Simulation summary

| Compound | Symmetry | Case | Functional | Remark | Result |
|---|---|---|---|---|---|
| V2TaTiO6 | R3, No. 146 | neutral titanium antisite on the vanadium site (Ti_V) (site 2 of 2), 40-atom cell | PBEsol | - | density of states within about 0.4 eV of the Fermi level 0.454 states/eV per atom; spin polarisation near the Fermi level 21.45 %; net spin moment of the cell 12.92 μB; largest spin moment on one atom 1.446 μB |
| MoZrSi | Pnma, No. 62 | - | BLYP | - | computed band gap 0.00 eV |
| ZnCu4Zr | F-43m, No. 216 | neutral missing copper atom (V_Cu), 24-atom cell | r2SCAN+D3(BJ)-ATM | - | density of states within about 0.4 eV of the Fermi level 0.383 states/eV per atom |
| SnZnNb4C2 | P-6m2, No. 187 | - | HSE06 | doubtful: it includes the strain energy of another functional's geometry | formation energy -0.51 eV per atom |